DFT results

Task: estimate the PBE+D3(BJ) result for NbW₃S₂Se₆ (Cm) ((001)-plane biaxial strain: +1.6%) (remark: doubtful: the average over energy may be far from the value at the Fermi level itself, and can even change the other way).
Answer: density of electronic states g(E) within roughly 0.4 eV on either side of the Fermi level 0.271 states/eV per atom

Task: estimate the RPBE result for Ge₄WPbO₈ (P2/m).
Answer: density of electronic states g(E) within roughly 0.4 eV on either side of the Fermi level 0.167 states/eV per atom

Task: estimate the SCAN result for MgTi2O4 (Fd-3m) (-2.4% biaxial strain in the (001) plane, other dimensions held).
Answer: density of electronic states g(E) within roughly 0.4 eV on either side of the Fermi level 0.544 states/eV per atom

Q: What does DFT (PBEsol) give for HfZrTa3NbC6 (Cm)?
A: The density of electronic states g(E) within roughly 0.4 eV on either side of the Fermi level is 0.299 states/eV per atom.

Q: What does DFT (PBEsol) give for Ta₂NbCo₉ (P-3m1) (at a pressure of 5 GPa)?
A: The density of electronic states g(E) within roughly 0.4 eV on either side of the Fermi level is 1.051 states/eV per atom.

Q: What does DFT (PBE) give for Ga₇N₄As₃ (R3m)?
A: The density of electronic states g(E) within roughly 0.4 eV on either side of the Fermi level is 0.131 states/eV per atom.

Task: estimate the DFT (r2SCAN) result for HfNbAlC (P-3m1).
Answer: density of electronic states g(E) within roughly 0.4 eV on either side of the Fermi level 0.326 states/eV per atom

Task: estimate the DFT (LDA) result for Ti₅Ge₃ (P6₃/mcm) ((11-20)-plane biaxial strain: -3%) (remark: doubtful: the average over energy may be far from the value at the Fermi level itself, and can even change the other way).
Answer: density of electronic states g(E) within roughly 0.4 eV on either side of the Fermi level 0.674 states/eV per atom

Q: What does TPSS give for Ti3ZrNb2N6 (P3m1) (at 12 GPa)?
A: The density of electronic states g(E) within roughly 0.4 eV on either side of the Fermi level is 0.406 states/eV per atom.

Q: What does optB86b-vdW give for Ru₄CoNiAl₆ (Cmmm) ((001)-plane biaxial strain: +2%) (remark: doubtful)?
A: The density of electronic states g(E) within roughly 0.4 eV on either side of the Fermi level is 0.535 states/eV per atom, the spin polarization P close to the Fermi level is -4.64 % and the highest spin moment of any atom is 0.190 μ_B.

Task: estimate the DFT (LDA) result for CoNi3Si8 (Pmmm) (+3.38% shear strain between [001] and [100]).
Answer: density of electronic states g(E) within roughly 0.4 eV on either side of the Fermi level 0.192 states/eV per atom, total energy per atom referenced to zero strain 1.291 meV/atom and shear stress τ 1.181 GPa

Task: estimate the DFT (PBE) result for Ag₈Cu₇Al (P3m1) (under uniaxial strain of +1.5% in the [11-20] direction) (remark: doubtful).
Answer: density of electronic states g(E) within roughly 0.4 eV on either side of the Fermi level 0.292 states/eV per atom

Task: estimate the DFT (PBEsol) result for ordered IrGe₀.₁₂₅Si₀.₈₇₅ (Cm) (fixed Ni₈GeSi₇ cell).
Answer: density of electronic states g(E) within roughly 0.4 eV on either side of the Fermi level 0.325 states/eV per atom

Q: What does DFT (PBE) give for Sr₂Zr₂Ni₃O₈ (I4/mmm)?
A: The density of electronic states g(E) within roughly 0.4 eV on either side of the Fermi level is 0.512 states/eV per atom.

Q: What does DFT (LDA) give for Ag₂BiAsSnS₆ (P312)?
A: The density of electronic states g(E) within roughly 0.4 eV on either side of the Fermi level is 0.122 states/eV per atom.

Task: estimate the DFT (LDA) result for WReSe4 (P21/m) (at 6 GPa).
Answer: density of electronic states g(E) within roughly 0.4 eV on either side of the Fermi level 0.315 states/eV per atom

Task: estimate the DFT (PBE) result for TaMnB₄ (P6₃mc) (AFM, alternating (0001) planes).
Answer: density of electronic states g(E) within roughly 0.4 eV on either side of the Fermi level 0.411 states/eV per atom and highest spin moment of any atom 1.300 μ_B

Q: What does DFT (r2SCAN) give for Si₇Ge₃Sn₄ (R3m) (remark: doubtful)?
A: The density of electronic states g(E) within roughly 0.4 eV on either side of the Fermi level is 0.091 states/eV per atom.

Q: What does DFT (r2SCAN) give for FeSe (Cmme) (+1% biaxial strain in the (001) plane)?
A: The density of electronic states g(E) within roughly 0.4 eV on either side of the Fermi level is 0.326 states/eV per atom and the highest spin moment of any atom is 2.729 μ_B.

Q: What does SCAN give for HfZr2GeS8 (Pmm2)?
A: The density of electronic states g(E) within roughly 0.4 eV on either side of the Fermi level is 0.342 states/eV per atom.

Task: estimate the DFT (LDA) result for Td-WTe₂ ((001)-plane biaxial strain: -2.4%).
Answer: density of electronic states g(E) within roughly 0.4 eV on either side of the Fermi level 0.256 states/eV per atom

Task: estimate the DFT (r2SCAN) result for Ti₄Ni₃P₈ (P-4m2).
Answer: density of electronic states g(E) within roughly 0.4 eV on either side of the Fermi level 0.425 states/eV per atom

Task: estimate the LAK result for ordered Pt₂Si₀.₂₅Ge₀.₇₅ (P-6m2).
Answer: density of electronic states g(E) within roughly 0.4 eV on either side of the Fermi level 0.405 states/eV per atom

Q: What does DFT (PBEsol) give for VMo₃Ge₄Si₄ (Imm2)?
A: The density of electronic states g(E) within roughly 0.4 eV on either side of the Fermi level is 0.288 states/eV per atom.

Task: estimate the DFT (LDA) result for Ti4Co7Ge6 (Im-3m) (on the lattice of Zr4Co7Ge6).
Answer: density of electronic states g(E) within roughly 0.4 eV on either side of the Fermi level 0.807 states/eV per atom

Task: estimate the DFT (LDA) result for Ti2TaWCo8 (P3m1).
Answer: density of electronic states g(E) within roughly 0.4 eV on either side of the Fermi level 1.534 states/eV per atom, spin polarization P close to the Fermi level -3.59 % and highest spin moment of any atom 0.397 μ_B

Q: What does DFT (PBEsol) give for Ru₅Rh (P-3m1) ((0001)-plane biaxial strain: -1.2%)?
A: The density of electronic states g(E) within roughly 0.4 eV on either side of the Fermi level is 0.917 states/eV per atom.

Q: What does LDA+U give for Sn₅Cd₃O₈ (P4mm)?
A: The density of electronic states g(E) within roughly 0.4 eV on either side of the Fermi level is 0.308 states/eV per atom.

Task: estimate the revPBE result for Rh2Ni3Al10 (P4/mmm) (+1.5% biaxial strain in the (001) plane).
Answer: density of electronic states g(E) within roughly 0.4 eV on either side of the Fermi level 0.412 states/eV per atom

Q: What does DFT (PBE) give for NbSiC₂ (P3m1) (under uniaxial strain of +2% in the [11-20] direction)?
A: The density of electronic states g(E) within roughly 0.4 eV on either side of the Fermi level is 0.239 states/eV per atom.

Q: What does revTPSS give for HfZrNbN₃ (P2₁/m)?
A: The density of electronic states g(E) within roughly 0.4 eV on either side of the Fermi level is 0.331 states/eV per atom.

Task: estimate the DFT (r2SCAN) result for Al4HfZrC5 (R3m) (-1% biaxial strain in the (11-20) plane).
Answer: density of electronic states g(E) within roughly 0.4 eV on either side of the Fermi level 0.136 states/eV per atom